hydroxylated β-Ga2O3(010), with 5.8 terminal OH and 5.8 bridging OH per nm², C atom (in C4H10Ga; bonded to 2 H, C and Ga; C-C 1.53 Å, C-Ga 1.99 Å) of the adsorbed product of the step O-H* + GaEt3 → O-GaEt2* + C2H6, coverage 0.73 per nm² by HSE06 ΔSCF on r2SCAN+rVV10 geometries (remark: not checked against measurements; the product may have lower forms) => ΔE$_{B}$(C 1s) vs. C bonded to 2 H, C and Ga in the free GaEt3 molecule -0.44 eV
clean Ta(110), ordered monolayer of the sulfonic acid C12H26O3S (R-SO3H → RSO3* + ½ H2, R = dodecyl) by BEEF-vdW on rev-vdW-DF2 geometries (remark: not checked against measurements; a small difference, which magnifies errors) => reaction energy per additional molecule as coverage goes from 3.72 to 4.35 nm⁻² (negative if favourable) -3.1 eV, reaction energy per additional molecule as coverage goes from 4.35 to 5.21 nm⁻² (negative if favourable) -1.2 eV
4H-SiC (space group P6$_{3}$mc, no. 186), defect pair of a B dopant on a C site and the C vacancy (BC–VC), on the quasi-cubic site of C and the quasi-cubic site of C, net spin 0 μB at charge +1 and 1 μB at charge 0 by r2SCAN + one-dimensional multiphonon theory with HSE06 coupling (remark: from an extrapolated curve; other routes probably dominate; such values missed their lab check badly, and real capture can be far faster) => σ$_{n}$ (direct multiphonon, 300 K, q = +1) 8.4e-16 cm²
aqueous conversion of [Co(C2H4NO2)(OH)(H2O)3]⁺ (octahedral, singlet, ligand bound by 1 amine N and 1 carboxyl O) to [Co(C2H4NO2)(OH)(H2O)3]⁺ (octahedral, quintet, ligand bound by 1 amine N and 1 carboxyl O), ligand, in any protonation state: glycinate by PBE0-D3(BJ)/SMD//B3LYP-D4 with no outer waters (remark: not checked against measurements) => ΔG°(25 °C) 0.9 kJ/mol